Simulation summary

tetragonal Ti₅Pt₅GaGe₂Si₂ [I4̄m2]; r²SCAN; theoretical band gap 0.00 eV
trigonal Mg₂ZnSb₂ [P3m1]; HSE06 (remark: without spin-orbit coupling); theoretical band gap 0.25 eV
RuGa2Al [P42/mnm]; HSE06; theoretical band gap 0.55 eV
trigonal Ni₁₅Ge₂O₁₉ [P3̄1m]; r2SCAN+U; theoretical band gap 2.94 eV
orthorhombic Ac₂O₂Te₅ [Cmcm]; rev-vdW-DF2; theoretical band gap 0.00 eV
orthorhombic ordered K₀.₇₅Li₀.₂₅Si [Pnma]; HSE06; theoretical band gap 2.15 eV
orthorhombic YAlSi [Cmcm]; vdW-DF-cx; theoretical band gap 0.00 eV
monoclinic Au₅Si₃ [C2]; r²SCAN; theoretical band gap 0.00 eV
monoclinic cadmium iodate (Cd(IO₃)₂) [P2₁]; r2SCAN+rVV10; theoretical band gap 3.80 eV
tetragonal Tl₂Ca₂Pb₂Mg₃Ge₄S₁₆ [I4̄2d]; HSE06; theoretical band gap 3.18 eV
orthorhombic WMoTe₂S₂ [Pmn2₁]; HSE06; theoretical band gap 0.11 eV
triclinic Cs₆PdGe₂S₈ [P1̄]; rev-vdW-DF2; theoretical band gap 1.75 eV
monoclinic Si₂B₁₁As [Cm]; r2SCAN+rVV10; theoretical band gap 1.86 eV
rhombohedral CsTaW₆SbO₂₄(NO₂) [R3]; r2SCAN+U; theoretical band gap 1.83 eV
monoclinic MgTiNb₂O₈ [P2], non-spin-polarized; r²SCAN; theoretical band gap 3.02 eV
monoclinic Be₅Si₂N₆ [C2/c]; HSE06; theoretical band gap 5.89 eV
trigonal PbAlAsO₆ [P312]; r2SCAN+rVV10; theoretical band gap 0.89 eV
orthorhombic TiGeO₄ [Pmn2₁]; r²SCAN; theoretical band gap 2.10 eV
tetragonal ZnBe₄Te₅ [I4̄m2]; G0W0 with spin-orbit coupling; theoretical band gap 2.81 eV
VO [Pbcm]; HSE06; theoretical band gap 3.35 eV
trigonal Ga₂As₂H₂ICl [P3m1]; HSEsol; theoretical band gap 1.30 eV
cubic GeTe₃O₈ [Ia3̄]; HSE06; theoretical band gap 4.68 eV
tetragonal BaHo₂PdO₅ [P4/mbm]; r²SCAN (remark: 4f levels left out); theoretical band gap 2.47 eV
monoclinic CaNi₂O₄ [P2₁/m]; r²SCAN; theoretical band gap 0.44 eV